Simulation summary

Within the Bethe-Salpeter equation (on r²SCAN's bands), RbAcS2 (R-3m) is found to have a BSE-calculated electron–hole binding energy of the lowest-lying spin-singlet exciton of 0.495 eV, a splitting between the lowest singlet and the lowest bright exciton of 67 meV, a splitting between the lowest singlet and the first non-dark singlet of 2 meV, a total oscillator strength of the lowest bright exciton of 3.40 per nm³, an oscillator strength of the first bright exciton along its strongest polarization direction of 5.1 per nm³ and a ΔEST of 152.3 meV.

MgGaBr3 (R-3) was studied in the Bethe-Salpeter equation (on r²SCAN's bands), where its BSE-calculated electron–hole binding energy of the lowest-lying spin-singlet exciton equals 0.631 eV, its splitting between the lowest singlet and the lowest bright exciton equals 0.000 meV, its splitting between the lowest singlet and the first non-dark singlet equals 0.000 meV, its total oscillator strength of the lowest bright exciton equals 4.16 per nm³, its oscillator strength of the first bright exciton along its strongest polarization direction equals 6.2 per nm³ and its ΔEST equals 711.9 meV.

Within the Bethe-Salpeter equation (on r²SCAN's bands), KAlH2F2 (P4/mmm) is found to have a BSE-calculated electron–hole binding energy of the lowest-lying spin-singlet exciton of 1.095 eV.

Within the Bethe-Salpeter equation (on r²SCAN's bands), K4H3Cl (Pm-3m) is found to have a BSE-calculated electron–hole binding energy of the lowest-lying spin-singlet exciton of 1.126 eV, a splitting between the lowest singlet and the lowest bright exciton of 0.000 meV, a total oscillator strength of the lowest bright exciton of 6.95 per nm³ and a ΔEST of 494.6 meV.

Within the Bethe-Salpeter equation (on r²SCAN's bands), MgB2O4 (P21/c) (gap: G0W0) is found to have a BSE-calculated electron–hole binding energy of the lowest-lying spin-singlet exciton of 0.850 eV, a splitting between the lowest singlet and the lowest bright exciton of 75 meV, a splitting between the lowest singlet and the first non-dark singlet of 75 meV, a total oscillator strength of the lowest bright exciton of 0.28 per nm³, an oscillator strength of the first bright exciton along its strongest polarization direction of 0.8 per nm³ and a ΔEST of 122.9 meV.

NaLiS (P4/nmm) was studied in the Bethe-Salpeter equation (on r²SCAN's bands), where its BSE-calculated electron–hole binding energy of the lowest-lying spin-singlet exciton equals 0.365 eV, its splitting between the lowest singlet and the lowest bright exciton equals 0.000 meV, its splitting between the lowest singlet and the first non-dark singlet equals 0.000 meV, its total oscillator strength of the lowest bright exciton equals 3.25 per nm³, its oscillator strength of the first bright exciton along its strongest polarization direction equals 4.9 per nm³ and its ΔEST equals 56.4 meV.

Within the Bethe-Salpeter equation (on r²SCAN's bands), Lu2O2S (P-3m1) is found to have a BSE-calculated electron–hole binding energy of the lowest-lying spin-singlet exciton of 0.232 eV.

Within the Bethe-Salpeter equation (on r²SCAN's bands), K2HfS2F2 (C2/m) is found to have a BSE-calculated electron–hole binding energy of the lowest-lying spin-singlet exciton of 0.889 eV, a splitting between the lowest singlet and the lowest bright exciton of 0.000 meV, a splitting between the lowest singlet and the first non-dark singlet of 0.000 meV, a total oscillator strength of the lowest bright exciton of 2.05 per nm³, an oscillator strength of the first bright exciton along its strongest polarization direction of 6.2 per nm³ and a ΔEST of 125.4 meV.

Within the Bethe-Salpeter equation (on r²SCAN's bands), Li3LuI6 (C2/m) is found to have a BSE-calculated electron–hole binding energy of the lowest-lying spin-singlet exciton of 0.575 eV and a ΔEST of 20.0 meV.

Within the Bethe-Salpeter equation (on r²SCAN's bands), CaB4O7 (R-3) (gap: G0W0) is found to have a BSE-calculated electron–hole binding energy of the lowest-lying spin-singlet exciton of 1.082 eV, a splitting between the lowest singlet and the lowest bright exciton of 0.000 meV, a splitting between the lowest singlet and the first non-dark singlet of 0.000 meV, a total oscillator strength of the lowest bright exciton of 0.31 per nm³, an oscillator strength of the first bright exciton along its strongest polarization direction of 0.5 per nm³ and a ΔEST of 197.3 meV.

Within the Bethe-Salpeter equation (on r²SCAN's bands), Cs2CaSnCl6 (Fm-3m) is found to have a BSE-calculated electron–hole binding energy of the lowest-lying spin-singlet exciton of 0.809 eV, a splitting between the lowest singlet and the lowest bright exciton of 0.000 meV, a total oscillator strength of the lowest bright exciton of 5.61 per nm³ and a ΔEST of 1062.5 meV.

Na2TiO3 (C2/c) (gap: G0W0) was studied in the Bethe-Salpeter equation (on r²SCAN's bands), where its BSE-calculated electron–hole binding energy of the lowest-lying spin-singlet exciton equals 2.065 eV, its splitting between the lowest singlet and the lowest bright exciton equals 170 meV, its splitting between the lowest singlet and the first non-dark singlet equals 34 meV, its total oscillator strength of the lowest bright exciton equals 0.46 per nm³, its oscillator strength of the first bright exciton along its strongest polarization direction equals 1.4 per nm³ and its ΔEST equals 76.5 meV.